Computed values

1. ordered W0.25Mo0.75 [No. 12], chemically ordered, R-3m: PBE density of electronic states g(E) within roughly 0.4 eV on either side of the Fermi level 0.611 states/eV per atom, relative energy E_rel (reference: P2/m ordering) 0.100 meV/atom
2. Ta2NbCo9 [No. 164], external pressure of 10 GPa: LDA density of electronic states g(E) within roughly 0.4 eV on either side of the Fermi level 1.012 states/eV per atom
3. TaPI [No. 187]: r²SCAN+rVV10 density of electronic states g(E) within roughly 0.4 eV on either side of the Fermi level 0.546 states/eV per atom
4. Ta2VC3 [No. 15], [100], [010] shear strain component = +2.25%: r²SCAN density of electronic states g(E) within roughly 0.4 eV on either side of the Fermi level 0.421 states/eV per atom, strain energy per atom 3.456 meV/atom, shear stress component 4.617 GPa
5. AuCuSn2 [No. 146], biaxially strained by +1% in the (0001) plane: RPBE density of electronic states g(E) within roughly 0.4 eV on either side of the Fermi level 0.398 states/eV per atom, strain energy per atom 1.715 meV/atom, mean in-plane stress σ_∥ (positive = tensile) 1.049 GPa
6. Ta5V2C6Si [No. 160], biaxially strained by +2% in the (0001) plane: PBEsol density of electronic states g(E) within roughly 0.4 eV on either side of the Fermi level 0.474 states/eV per atom, strain energy per atom 14.16 meV/atom, mean in-plane stress σ_∥ (positive = tensile) 9.887 GPa
7. Ca3Cu2O4Cl2 [No. 139]: PBEsol density of electronic states g(E) within roughly 0.4 eV on either side of the Fermi level 0.141 states/eV per atom
8. Co4NiSi10 [No. 71], [100], [001] shear strain component = +5.4%: PBEsol density of electronic states g(E) within roughly 0.4 eV on either side of the Fermi level 0.280 states/eV per atom, strain energy per atom 5.836 meV/atom, shear stress component 2.817 GPa
9. rubidium-intercalated graphite (RbC8), +1.2% [010] uniaxial strain: r²SCAN (remark: doubtful) density of electronic states g(E) within roughly 0.4 eV on either side of the Fermi level 0.177 states/eV per atom
10. Co4Pt2TiNiAl8 [No. 44], +3% biaxial (001) strain at constant perpendicular cell length: PBE density of electronic states g(E) within roughly 0.4 eV on either side of the Fermi level 0.582 states/eV per atom, strain energy per atom 24.25 meV/atom, mean in-plane stress σ_∥ (positive = tensile) 9.307 GPa
11. ordered Hf0.5Ti0.5NbO4 [No. 6], external pressure of 8 GPa: LAK density of electronic states g(E) within roughly 0.4 eV on either side of the Fermi level 0.414 states/eV per atom
12. W2C [Pbcn], +2.4% uniaxial strain along [001], other dimensions held: PBE density of electronic states g(E) within roughly 0.4 eV on either side of the Fermi level 0.486 states/eV per atom
13. RuCoPt2Si8 [No. 99], keeping the RuCoNi2Si8 lattice: PBEsol density of electronic states g(E) within roughly 0.4 eV on either side of the Fermi level 0.256 states/eV per atom
14. MoReS4 [No. 164], external pressure of 4 GPa: LDA density of electronic states g(E) within roughly 0.4 eV on either side of the Fermi level 0.425 states/eV per atom
15. CSi7 [No. 6]: PBE density of electronic states g(E) within roughly 0.4 eV on either side of the Fermi level 0.058 states/eV per atom
16. WTi3Se5TeS2 [No. 156]: r²SCAN+rVV10 density of electronic states g(E) within roughly 0.4 eV on either side of the Fermi level 0.293 states/eV per atom
17. NbW3SSe7 [No. 156], +1% [1-100] uniaxial strain: PBE+D3(BJ) density of electronic states g(E) within roughly 0.4 eV on either side of the Fermi level 0.215 states/eV per atom, strain energy per atom 1.005 meV/atom, applied uniaxial stress (σ > 0 for tension) 1.731 GPa
18. NbW3S7Se [No. 156]: optB86b-vdW density of electronic states g(E) within roughly 0.4 eV on either side of the Fermi level 0.192 states/eV per atom
19. MnFePtNi [No. 47], +1.5% [001] uniaxial strain: PBEsol density of electronic states g(E) within roughly 0.4 eV on either side of the Fermi level 0.910 states/eV per atom, largest local magnetic moment (spin contribution) 3.106 Bohr magnetons, strain energy per atom 1.695 meV/atom, applied uniaxial stress (σ > 0 for tension) 3.142 GPa
20. Ta3Mo3C4Si2 [P-3m1]: r²SCAN+rVV10 density of electronic states g(E) within roughly 0.4 eV on either side of the Fermi level 0.511 states/eV per atom
21. Pd3Ni4 [No. 166], without spin polarization: WC (remark: doubtful) density of electronic states g(E) within roughly 0.4 eV on either side of the Fermi level 1.949 states/eV per atom
22. MgCo6Si6 [No. 191]: PBEsol density of electronic states g(E) within roughly 0.4 eV on either side of the Fermi level 0.474 states/eV per atom
23. Cu2Ga2HfSnO8 [No. 44]: PBEsol density of electronic states g(E) within roughly 0.4 eV on either side of the Fermi level 0.291 states/eV per atom, spin polarization near the Fermi level -32.15 %, largest local magnetic moment (spin contribution) 0.166 Bohr magnetons
24. Ta3Nb5N8 [Pm], at 16 GPa: r²SCAN density of electronic states g(E) within roughly 0.4 eV on either side of the Fermi level 0.163 states/eV per atom
25. Ru11Rh [No. 38], biaxially strained by -1.2% in the (010) plane: PBEsol density of electronic states g(E) within roughly 0.4 eV on either side of the Fermi level 0.795 states/eV per atom, strain energy per atom 8.730 meV/atom, mean in-plane stress σ_∥ (positive = tensile) -9.039 GPa
26. Ta5NbC6 [No. 47], biaxially strained by +3% in the (001) plane: PBE density of electronic states g(E) within roughly 0.4 eV on either side of the Fermi level 0.346 states/eV per atom, strain energy per atom 40.19 meV/atom, mean in-plane stress σ_∥ (positive = tensile) 18.03 GPa
27. Sn4Si4C5Ge3 [P3m1], at 3 GPa: rev-vdW-DF2 density of electronic states g(E) within roughly 0.4 eV on either side of the Fermi level 0.159 states/eV per atom
28. V3WO8 [No. 10]: PBEsol density of electronic states g(E) within roughly 0.4 eV on either side of the Fermi level 0.480 states/eV per atom, spin polarization near the Fermi level 64.09 %
29. ZrTa5C6 [No. 10], biaxially strained by -1% in the (001) plane: PBEsol density of electronic states g(E) within roughly 0.4 eV on either side of the Fermi level 0.308 states/eV per atom, strain energy per atom 4.395 meV/atom, mean in-plane stress σ_∥ (positive = tensile) -6.491 GPa
30. MnFePtCo9 [P3m1], +2% biaxial strain in the (0001) plane, other dimensions held: PBE density of electronic states g(E) within roughly 0.4 eV on either side of the Fermi level 1.267 states/eV per atom, spin polarization near the Fermi level -56.39 %, largest local magnetic moment (spin contribution) 3.171 Bohr magnetons, mean in-plane stress σ_∥ (positive = tensile) 7.876 GPa
31. WRu3O8 [No. 148]: PBEsol density of electronic states g(E) within roughly 0.4 eV on either side of the Fermi level 0.618 states/eV per atom
32. HfZr2N3 [No. 12]: AM05 density of electronic states g(E) within roughly 0.4 eV on either side of the Fermi level 0.314 states/eV per atom